Formula; Space group; Case; Theory; Remark; Result
HfZrO4; Pc, No. 7; cobalt incorporated on the hafnium sublattice (Co_Hf), polar orthorhombic phase, Hf and Zr in alternate (001) planes, charge -3, spin 1, about C1 symmetry, nucleus: Co with 3 O at 2.02 to 2.09 Å, part of the defect and with the most spin; DFT-HSE06; "transition-metal guests' couplings missed their lab check; the orbital term is left out, and may be large"; "isotropic ⁵⁹Co hyperfine coupling a -224 MHz; axial ⁵⁹Co hyperfine coupling b (A∥ = a + 2b) 25.2 MHz"
AlN; -; defect pair of zirconium incorporated on the aluminum sublattice and scandium incorporated on the aluminum sublattice (Zr_Al–Sc_Al), charge 0, spin 1/2, about C1 symmetry, nucleus: Zr with 4 N at 2.04 to 2.12 Å, part of the defect and with the most spin; DD-PBE0 on HSE06 geometries; -; net spin on the atom (in its Voronoi cell) 0.321 electrons
InGaZnO4; P2/m, No. 10; defect pair of a zinc antisite on the gallium site and tin incorporated on the gallium sublattice (Zn_Ga–Sn_Ga), Ga and Zn ordered in rows, charge +1, spin 1/2, about C1 symmetry, nucleus: O with 2 Ga at 1.90 to 2.15 Å and 2 Zn at 1.97 to 2.02 Å, 2.65 Å from the atom with the most spin; PBEsol on HSE06 geometries; -; "isotropic ¹⁷O hyperfine coupling a -2.63 MHz; axial ¹⁷O hyperfine coupling b (A∥ = a + 2b) -6.96 MHz; quadrupole coupling eQVzz/h of ¹⁷O -2.35 MHz; net spin on the atom (in its Voronoi cell) 0.041 electrons"
hydroxylated (010) surface of β-Ga2O3 with terminal and bridging OH densities of 5.8 and 5.8 nm⁻², respectively; -; reaction O-H* + AlMe3 → O-AlMe2* + CH4 (first ligand exchange), 1.37 nm² surface cell; transition-state theory on HSE06-D3(BJ)//r2SCAN+rVV10; r2SCAN+rVV10 missed its lab check on barriers; "log10 of the rate constant of crossing the barrier in s⁻¹ (from the adsorbed state, 100 °C) 6.7; log10 of the rate constant of crossing the barrier in s⁻¹ (from the adsorbed state, 200 °C) 8.1; log10 of the rate constant of crossing the barrier in s⁻¹ (from the adsorbed state, 300 °C) 9.0; log10 of the rate constant of crossing the barrier in s⁻¹ (from the adsorbed state, 400 °C) 9.6"
amorphous SiO2 with 4.1 OH/nm²; -; "band of the Si-O stretch of OH bonded to Si (the 3rd highest in wavenumber of 3 such; 2 modes per cell) at the reacting site after the step O-SiHCl2* + H2O → O-SiHCl(OH)* + HCl (earlier: SiHCl3 binds at O-H and loses Cl as HCl), cell area 1.5 nm²"; r2SCAN+rVV10; "one small patch, and a learned potential made the glass; the product may have lower forms"; "mean length of the stretching bonds 1.622 Å; Cartesian force constant between the bond's two atoms (along the bond) 27.0 eV/Å²; share of the named motion in the band 55 %"
InP; F-43m, No. 216; Ni on In's site at the P core of the perfect 60° dislocation, Burgers vector 1/2⟨110⟩, line along ⟨110⟩, glide plane (111), core structure: glide set, with a 5/7 ring and a single period, one defect per 16.7 Å of line; HSE06 on r2SCAN geometries; the same calculation in r2SCAN missed its lab check in Si; binding energy to the dislocation (positive if they attract, charge 0) 0.87 eV
Ge_Ta in a-Ta50C25N25; -; arithmetic mean over sites; PBEsol on r2SCAN geometries; "not checked against measurements; a learned potential made the glass; only 2 sites gave a value; sites were chosen for an easy hop of the host's atom"; "binding energy to a neighbouring Ta vacancy (positive if they attract) -0.39 eV; barrier to hop into a neighbouring Ta vacancy 0.10 eV; activation energy of the vacancy hop relative to Ta's own (barrier difference less binding) -0.49 eV"
clean Al(111) surface after addition of 14.5 O/nm²; -; recoil ejection of O from the surface, single recoil event of 11.43 eV, outermost O knocked outward at 0° to the surface normal, 3 O-Al bonds to the substrate, 0.83 nm² supercell at 0 K; r2SCAN molecular dynamics; -; force pulling the O back (at 56.41 fs) 0.24 eV/Å
reaction Ir(C2H4)2(acac)* → Ir(C2H4)2* + acac* on Ir(111) precovered with 2.5 acac per nm²; -; 1.61 nm² cell, acac: acetylacetonate; harmonic transition-state theory on RPBE//rev-vdW-DF2; "the barrier may be far too high, as the path may not begin at the reactant's lowest pose; may be too fast, as any rise to the separated fragments isn't counted; the reactant is unbound in this method, so this means little"; "log10 of the forward rate constant in s⁻¹ (200 °C) -34.4; log10 of the forward rate constant in s⁻¹ (300 °C) -26.8; log10 of the forward rate constant in s⁻¹ (400 °C) -21.4"
clean β-Si3N4(10-10) surface; -; "surface Si atom (bonded to 4 N; 0.6 Å below the adsorbate-free surface's top heavy atom; one of 3 alike) beside intact adsorbed EtOH, 0.76 nm⁻² coverage"; HSE06 ΔSCF on r2SCAN+rVV10 geometries; "its lab check passed, but had no case like this; a bond of the surface opens"; "core-level Si 2p3/2 binding energy (from the vacuum level of the adsorbate-free surface, calibrated to one measured line) 108.43 eV; core-level Si 2p3/2 binding-energy shift (relative to the substrate's own line) 0.99 eV"
shorted capacitor of tetragonal (P4mm) BaTiO3 (001) on SrO-ended SrRuO3(001) and under TiN(001); -; 17 cation planes thick, ending in TiO2, cubic perovskite SrRuO3 and rock-salt TiN strained to fit the film, abrupt single-domain model, polarized away from the top interface, reached by spontaneous reversal from the opposite polarity; r2SCAN+rVV10; "not checked against measurements; the top electrode is strained by up to 6.1%"; out-of-plane strain in the film's middle (relative to the bulk at the same in-plane lattice) 0.2 %
interstitial Rh in amorphous Na2Si2O5; -; ground-state site in each structural model, averaged over models; DFT-r2SCAN; "not checked against measurements; a learned potential made the glass; inside a band"; transition level above valence band (+3/+2) -0.07 eV
Mo3Si; Pm-3n, No. 223; cadmium at an interstitial site (Cd_i); PBEsol on r2SCAN geometries; "not checked against measurements; it pushes an atom of Si off its site"; solution energy (against bulk Cd) 8.17 eV
gallium zinc oxide (amorphous, 1 Ga per 2 Zn); -; Zn atom (bonded to 4 O at 1.96 to 2.01 Å), pristine structure from quench run 3; DFT-r2SCAN; "such values missed their lab check; a learned potential made the glass; the sign means little, as η is near 1"; "quadrupole coupling C_Q of ⁶⁷Zn -4.5 MHz; field-gradient asymmetry η 0.93"
4H-SiC; P63mc, No. 186; defect pair of scandium incorporated on the silicon sublattice and arsenic incorporated on the silicon sublattice (Sc_Si–As_Si), 4H polytype, charge +1, spin 1/2, on the hexagonal site of Si and the quasi-cubic site of Si, about Cs symmetry, nucleus: Si with 4 C at 1.87 to 1.89 Å, 4.5 Å from the atom with the most spin, mean of 2 alike; r2SCAN on HSE06 geometries; -; net spin on the atom (in its Voronoi cell) 0.011 electrons
transition state for diffusion of B into the Ni-terminated δ-Ni2Si(100) surface; -; b<a<c, 1.9 B/nm², connecting the ground-state surface site and the ground-state site at depth ≤ 2.15 Å; rev-vdW-DF2; -; "vibrational frequency of B in the fixed host (lower of two modes across the path) 664 cm⁻¹; vibrational frequency of B in the fixed host (higher of two modes across the path) 713 cm⁻¹"
gaseous SnHEt3; -; name: triethylhydridotin; binary-encounter-Bethe (BEB) theory on Hartree-Fock orbitals with an ωB97M-V threshold; this method missed its lab check; peak total electron-impact ionization cross section 21.4 Å²
gas-phase abstraction Rh(EtCp)(CO)2 + H → Rh(cyclo[C(CH2CH2)CHCHCHCH])(CO)2 + H2; -; -; r2SCAN-D4//ωB97X-D3(BJ); the same calculation in ωB97M-V missed its lab check on transition metals' reaction enthalpies; reaction enthalpy at 298 K -26.3 kJ/mol
baddeleyite-type HfO2; -; defect pair of niobium incorporated on the hafnium sublattice and fluorine incorporated on the oxygen sublattice (Nb_Hf–F_O), charge +1, spin 1/2, on the O site with 3 Hf at a mean 2.08 Å, about C1 symmetry, nucleus: O with 1 Nb at 2.14 Å and 3 Hf at 2.14 to 2.26 Å, 2.14 Å from the atom with the most spin; r2SCAN on HSE06 geometries; in a test radical the isotropic part was over 25% off the all-electron value; "isotropic ¹⁷O hyperfine coupling a -3.21 MHz; axial ¹⁷O hyperfine coupling b (A∥ = a + 2b) -4.27 MHz"
amorphous 3:2:1 indium-gallium-zinc oxide; -; "In atom (neighbours O at 2.08, 2.13, 2.22, 2.26, 2.27 and 2.58 Å; nearest metal In at 3.17 Å; 2.59 Å from the defect) at interstitial H (charge +1; as a hydroxyl; nearest metals Ga at 2.4 Å, Zn at 2.4 Å, Zn at 2.6 Å, In at 2.6 Å and In at 2.7 Å)"; HSE06 ΔSCF on r2SCAN geometries; "not checked against measurements; a learned potential made the glass; without the cell's charged background, about 0.2 eV higher per unit of positive charge"; core-level In 3d binding-energy shift (relative to its element's mean in the defect-free film) 0.29 eV
Ni at the Σ13 (320)[001] symmetric tilt grain boundary in fcc Cu; -; substituting for Cu, 4.34 solute atoms per nm²; r2SCAN + Landauer transport; "this method missed its lab check on pure metals' clean boundaries; the solute hardly binds there; the solute's site lies off the boundary plane; may not be converged"; "specific resistance added to the clean boundary's 0.072 fΩ m²; specific resistance 0.189 fΩ m²; mean electron reflection probability 18.1 %; Landauer conductance per area 0.9545 ×10¹⁵ S/m²"
amorphous Al2O3 on amorphous In3GaZn2O8; -; "Al atom (bonded to 3 O at 1.76 to 1.86 Å and 1 Al at 2.77 Å; 1.5 Å from the defect's centre; 2.0 Å into the amorphous Al2O3 from the interface) at an O vacancy (charge 0; 2.1 Å into the amorphous Al2O3 from the interface) in a stack"; PBEsol ΔSCF on HSE06 geometries; "atoms' shifts narrowly missed their lab check; one small model of the interface; the frozen core made Al's shifts 12% off in test molecules"; "core-level Al 2p binding-energy shift (relative to the mean line inside the amorphous Al2O3 without the defect) -0.85 eV; initial-state part of the Al 2p shift (relative to the mean line inside the amorphous Al2O3 without the defect) -0.15 eV; final-state (screening) part of the Al 2p shift (relative to the mean line inside the amorphous Al2O3 without the defect) -0.70 eV"
Mg/Zr co-substituted AlN in the layered hexagonal phase, kept flat, with cation-site fractions of 16.7% and 16.7%, respectively; -; epitaxially strained to the (0001) plane of the wurtzite phase at -1% biaxial strain, single Al32Mg8Zr8N48 SQS; r2SCAN+rVV10; -; "effective coordination number of N 3.4; mean bond length of N 1.871 Å"
GaAs; -; titanium incorporated on the gallium sublattice (Ti_Ga), charge 0, spin 1/2, about D2d symmetry, nucleus: As with 4 Ga at 2.45 to 2.46 Å, 6.18 Å from the atom with the most spin, mean of 4 alike; DFT-HSE06; "the isotropic part lacks core polarization; in a test radical the isotropic part was over 25% off the all-electron value"; "isotropic ⁷⁵As hyperfine coupling a -2.30 MHz; axial ⁷⁵As hyperfine coupling b (A∥ = a + 2b) -0.75 MHz"